Simulation summary

We ran HSE06 on r2SCAN geometries on an O atom (neighbours Zn at 2.03 Å (which has 4 O), In at 2.06 Å (3 O), In at 2.08 Å (5 O); 5.52 Å from the defect) at an O vacancy holding one H (charge 0; as H on metal; the missing O was bonded to 1 In, 1 Ga and 1 Zn; nearest metals In at 2.1 Å, Zn at 2.1 Å, Ga at 3.0 Å, Ga at 3.5 Å and Zn at 3.7 Å) in low-density amorphous InGaZnO4 (4.75 g/cm³) (remark: a learned potential made the glass; this form is never the stable one in HSE06) and found that its atomic s spin population ρs in the PAW sphere is 0.008 electrons and its p spin population ρp inside the atom's PAW sphere is 0.109 electrons.
We ran LAK on r2SCAN geometries on an O atom (neighbours Ga at 1.84 Å (which has 4 O), Ga at 1.88 Å (5 O), In at 2.09 Å (4 O); 2.92 Å from the defect) at an O vacancy with one H 3.9 Å away (charge 0; as H on metal; the missing O was bonded to 1 In and 2 Ga; the metals nearest to the vacant site are Ga at 1.8 Å, In at 1.8 Å, Ga at 2.3 Å, In at 3.3 Å and Ga at 3.5 Å) in amorphous In-Ga mixed oxide with a molar In-to-Ga ratio of 1:5 (remark: a learned potential made the glass; this form is never the stable one in HSE06) and found that its atomic s spin population ρs in the PAW sphere is 0.006 electrons and its p spin population ρp inside the atom's PAW sphere is 0.061 electrons.
We ran r²SCAN on an In atom (neighbours O at 2.12, 2.17, 2.19 and 2.52 Å; nearest metal Zn at 3.09 Å; 2.81 Å from the defect) with the most spin in its sphere at an O vacancy holding one H (charge 0; as H on metal; the missing O was bonded to 1 In, 1 Ga and 2 Zn; nearest metals Ga at 1.9 Å, Zn at 2.0 Å, Zn at 2.3 Å, In at 2.8 Å and Ga at 3.6 Å) in In-Ga-Zn oxide (amorphous, 1:3:6 metal atomic ratio) (remark: a learned potential made the glass; it may ionize in a larger cell; this form is never the stable one in HSE06) and found that its atomic s spin population ρs in the PAW sphere is 0.184 electrons, its p spin population ρp inside the atom's PAW sphere is 0.064 electrons and its atomic d spin population ρd within the PAW radius is -0.003 electrons.
When an In atom (neighbours O at 2.07, 2.12, 2.12, 2.18 and 2.18 Å; nearest metal Zn at 2.91 Å; 4.66 Å from the defect) at an O vacancy with one H 3.4 Å away (charge 0; as H on metal; the missing O was bonded to 1 Ga and 3 Zn; the metals nearest to the vacant site are Zn at 1.8 Å, Ga at 1.8 Å, Zn at 2.9 Å, Zn at 3.4 Å and Zn at 3.4 Å) in amorphous In-Ga-Zn oxide (In:Ga:Zn = 1:1:2) is calculated with r²SCAN (remark: a learned potential made the glass; this form is never the stable one in HSE06), the atomic s spin population ρs in the PAW sphere is 0.002 electrons, the p spin population ρp inside the atom's PAW sphere is 0.001 electrons and the atomic d spin population ρd within the PAW radius is 0.001 electrons.
We ran r²SCAN on an O atom (neighbours Ga at 1.80 Å (which has 4 O), Ga at 1.85 Å (4 O), Ga at 2.30 Å (4 O); 2.71 Å from the defect) at an O vacancy (charge +1; the missing O was bonded to 2 Ga and 1 Zn; nearest metals Ga at 1.7 Å, Ga at 2.5 Å, Zn at 2.6 Å, Ga at 2.9 Å and Ga at 3.5 Å) in In-Ga-Zn oxide (amorphous, 1:4:1 metal atomic ratio) (remark: a learned potential made the glass; it may ionize in a larger cell; this form is never the stable one in HSE06) and found that its atomic s spin population ρs in the PAW sphere is 0.013 electrons and its p spin population ρp inside the atom's PAW sphere is 0.027 electrons.